Calculated properties

the reaction SiH3CH3* → CH3* + SiH3* on Si-terminated NbSi2(10-12) by r²SCAN+rVV10//rev-vdW-DF2 (remark: not checked against measurements) -> reaction energy relative to isolated adsorbed species, without coadsorbate interactions -0.50 eV
gaseous CoCl, name: cobalt monochloride by binary-encounter-Bethe (BEB) theory on Hartree-Fock orbitals with an ωB97M-V threshold (remark: not checked against measurements; its ionization threshold is unsure; Hartree-Fock's electronic state may differ from DFT's) -> σ$_{max}$ (total electron-impact ionization) 6.58 Å², electron energy at the peak of the ionisation cross section 68 eV
native copper oxide modeled as Cu$_{2}$O(100) with 5.6 bridging OH nm⁻², reaction Hf(NMe2)4 → Hf(NMe2)3* + NMe2* (Hf(NMe2)4 = tetrakis(dimethylamido)hafnium) at a full inhibitor layer of ethanol (bound by EtOH + OH* → C2H5O* + H2O; 5.6 per nm²), less one molecule per cell,, supercell area 1.43 nm², p$_{gas}$ = 10 Pa by transition-state theory on rev-vdW-DF2//r²SCAN+rVV10 (remark: not checked against measurements; an unconfirmed saddle; with estimated vibrations) -> log10 of the surface reaction rate constant relative to the adsorbed state, k in s⁻¹, T = 250 °C -13.0
δ-ZnCl$_{2}$ cut to expose its (100) plane, ligand transfer Cl* + HCOOH → HCOO* + HCl, which hands HCOO to a top Zn atom (originally bonded to 4 Cl), in-plane supercell area: 1.82 nm2 by ωB97M-V//r²SCAN+rVV10 (remark: not checked against measurements) -> reactant adsorption energy before reaction (negative means binding) -0.47 eV, reaction energy at infinite separation of both reactants and products 0.23 eV, reaction energy to the adsorbed products, referenced to the separated reactants, excluding desorption -0.01 eV, E$_{des}$ of the gaseous product 0.24 eV
otherwise H-capped (000-1) surface of the 4H polytype of SiC, reaction H(g) + SiH3* → SiH2* + H2(g) (abstraction by a radical) at a surface C atom, a neighbouring C is H-terminated, 0.98 nm² supercell by HSE06-D3(BJ)//r²SCAN+rVV10 (remark: r2SCAN+rVV10 missed its lab check on barriers; the saddle may be that of another motion) -> activation energy from the adsorbed state 0.02 eV, transition state energy E$_{TS}$ referenced to the non-interacting reactants -0.03 eV, back-reaction barrier from the surface-bound products 0.65 eV, overall energy barrier including desorption (largest rise from any state to a subsequent one) 0.08 eV
a-Si$_{3}$N$_{4}$ slab terminated by NH$_{2}$ (4.3 nm⁻²) and NH (4.3 nm⁻²), reaction N-H* + HfCpCl3 → N-Hf(C5H5)Cl2* + HCl (HfCpCl3 = trichloro(cyclopentadienyl)hafnium), 1.16 nm² periodic slab model by r²SCAN+rVV10 (remark: this method missed its lab check on barriers; its edge-sharing tetrahedra may be unusually reactive; one patch of a glass that a learned potential made; the slab has a lower form) -> activation barrier from the adsorbed state 0.83 eV, ΔE$_{TS}$ (vs. separated reactants) -0.65 eV, largest barrier from any local minimum along the path 0.97 eV
gas-phase reaction COF2 → COF + F by a collision-limit estimate on r²SCAN-D4//PBE0-D3(BJ) (remark: not checked against measurements) -> log10 of the upper-bound first-order rate constant (s⁻¹) in the high-pressure limit at 200 °C -37.5, log10 of the upper-bound first-order rate constant (s⁻¹) in the high-pressure limit at 300 °C -27.9, log10 of the upper-bound first-order rate constant (s⁻¹) in the high-pressure limit at 400 °C -21.1
low-density a-InGaZnO$_{4}$ model with ρ = 4.75 g·cm⁻³, O atom (bonded to 1 In and 2 Ga; 3.32 Å from the defect) at an O vacancy (charge +2; the missing O was bonded to 3 In and 1 Ga; nearest metals In at 2.4 Å, In at 2.6 Å, Ga at 2.7 Å, In at 3.0 Å and Zn at 3.6 Å) by DFT-r2SCAN (remark: such values missed their lab check; a learned potential made the glass; the structure isn't a minimum in HSE06; includes a lasting rearrangement of the glass) -> NQCC C_Q for ¹⁷O 3.60 MHz, asymmetry η$_{Q}$ of the quadrupole coupling tensor 0.73
reaction Ru(acac)2(CO)2* + O* → Ru(CH3C(O)CHC(CH2)O)(acac)(CO)2* + OH* on Ru(10-15), acac: acetylacetonate by harmonic transition-state theory on rev-vdW-DF2 (remark: this method missed its lab check on barriers; a lower path, on which other bonds change too, may exist) -> log10 of the forward rate constant in site⁻¹ s⁻¹ at 200 °C and unit coverages -0.5, log10 of the forward rate constant in site⁻¹ s⁻¹ at 300 °C and unit coverages 1.7, log10 of the forward rate constant in site⁻¹ s⁻¹ at 400 °C and unit coverages 3.3, log10(k$_{rev}$/s⁻¹) at 300 °C, per site at unit coverages -14.6
a-GaZnO (Ga:Zn = 5:1), Ga atom (neighbours O at 1.83, 1.85 and 1.92 Å; nearest metal Ga at 2.79 Å; 1.84 Å from the defect) with the most spin in its sphere at an O vacancy holding one H (charge 0; as H on metal; the missing O was bonded to 2 Ga and 1 Zn; nearest metals Ga at 1.6 Å, Ga at 1.8 Å, Zn at 2.2 Å, Ga at 2.9 Å and Ga at 3.1 Å) by DFT-r2SCAN (remark: a learned potential made the glass; it may ionize in a larger cell; this form is never the stable one in HSE06) -> atomic s spin population ρ$_{s}$ in the PAW sphere 0.151 electrons, α minus β p-electron population in the atom's PAW sphere 0.110 electrons, spin-up minus spin-down d occupation in the atom's PAW sphere 0.006 electrons
8-formula-unit SrTiO$_{3}$ perovskite supercell with 2 Zr substituted for Ti, one quasi-random cell, stress-free, space group Cc by HSE06 on r²SCAN+rVV10 geometries (remark: not checked against measurements) -> computed E$_{g}$ 3.80 eV
zinc blende GeSi, H interstitial, ordered structure, +1 charge state by DFT-r2SCAN (remark: rough, as an atom is too loosely held to be harmonic) -> on-site IFC of H (softest axis) 0.4 eV/Å², on-site force constant of H along the intermediate principal axis 0.4 eV/Å², on-site spring constant k$_{max}$ of hydrogen in the direction of greatest stiffness 15.1 eV/Å²
cubic diindium trioxide, substitutional F on the O site complexed with a F interstitial, charge +1, spin 1/2, about C1 symmetry, nucleus: In with 6 O at 2.11 to 2.21 Å, 4.52 Å from the atom with the most spin by DD-PBE0 on HSE06 geometries (remark: the isotropic part lacks core polarization) -> isotropic part of the ¹¹⁵In hyperfine interaction -187 MHz, anisotropic ¹¹⁵In hyperfine interaction constant b (A∥ = a + 2b) 5.95 MHz
fluorinated monoclinic HfO2(-111), with 18.3 F per nm², one impact of a neutral 35 eV Ar atom, incident along the normal, on a line that passes 1.14 Å from F 1.0 Å above the top and 1.30 Å from Hf 0.5 Å below the top, slab at 0 K, depths below the host's highest atom, negative above it by r²SCAN molecular dynamics (remark: one trajectory, not a mean) -> potential energy change at 1 fs -0.02 eV, potential energy change at 6 fs 0.10 eV, potential energy change at 11 fs 1.27 eV, potential energy change at 16.3 fs 5.89 eV, potential energy change at 18.5 fs 7.29 eV, potential energy change at 22.2 fs 6.88 eV
bare (0001) face of cobalt, reaction [C6H5N]H* + CoCp2 → [C6H5N]Co(C5H5)* + CpH (CoCp2 = bis(cyclopentadienyl)cobalt) at a full inhibitor layer of aniline (bound by aniline → C6H6N* + ½ H2; 2.0 per nm²), 1.47 nm² periodic slab model by r²SCAN+rVV10 (remark: a spectator ligand has slipped on or left its metal) -> reacting H-C distance at the transition state 1.09 Å, reacting Co-N distance at the transition state 2.40 Å, reacting N-H distance at the transition state 2.66 Å, shortest reacting Co–C distance at the TS (of 5) 1.97 Å, longest of the 5 reacting Co–C distances at the transition state 2.55 Å
am-Ga$_{2}$O$_{3}$, Ga atom (neighbours O at 1.80, 1.82, 1.84 and 1.85 Å; nearest metal Ga at 2.83 Å; 2.65 Å from the defect) at interstitial H (charge 0; as H on metal; nearest metals Ga at 1.8 Å, Ga at 2.2 Å, Ga at 2.6 Å, Ga at 2.8 Å and Ga at 3.4 Å) by LAK on r²SCAN geometries (remark: a learned potential made the glass; the isotropic part lacks core polarization; this form is never the stable one in HSE06) -> Ga-69 isotropic HFCC -19.9 MHz, ⁶⁹Ga hyperfine tensor principal component with the smallest absolute value -19.4 MHz, principal ⁶⁹Ga HFCC (middle in magnitude) -19.5 MHz, largest-magnitude principal value of the ⁶⁹Ga hyperfine tensor -20.7 MHz